1. Sn$_3$S$_2$Se$_2$Te$_2$ (P3m1, #156): rVV10 formation enthalpy -0.24 eV/atom
2. Cd$_3$ScLuLa (I4/mmm, #139): MACE-MPA-0 (machine-learned potential) formation enthalpy -0.30 eV/atom
3. Li$_6$SrF$_8$ (R$\bar{3}$, #148): r²SCAN+D3(BJ) (remark: doubtful: it includes the strain energy of another functional's geometry) formation enthalpy -3.33 eV/atom
4. OsSrK$_2$O$_6$ (Fm$\bar{3}$m, #225): PBEsol formation enthalpy -1.74 eV/atom
5. Tl3GaO4Cl4 (Fmm2): r²SCAN+D4 formation enthalpy -1.08 eV/atom
6. Cu$_2$AlBa (R3m, #160): SevenNet-l3i5 (machine-learned potential) formation enthalpy -0.18 eV/atom
7. ScYLi$_2$Se$_4$ (P2/m, #10): PET-OMat-S (machine-learned potential) formation enthalpy -1.65 eV/atom
8. CuPdSc$_2$ (P4/mmm, #123): PET-OMAD-S (machine-learned potential) formation enthalpy -0.59 eV/atom
9. SnHgAg$_2$S$_3$Se (Cm, #8): PET-MAD-S 1.6 (machine-learned potential) formation enthalpy -0.31 eV/atom
10. RhFe$_2$Mn (I4/mmm, #139): MACE-MPA-0 (machine-learned potential) formation enthalpy 0.00 eV/atom
11. Al$_2$B$_2$PAs$_3$ (Cm, #8): r²SCAN formation enthalpy -0.18 eV/atom
12. Fr2MnCdBrCl5 (Cm): PBEsol formation enthalpy -1.48 eV/atom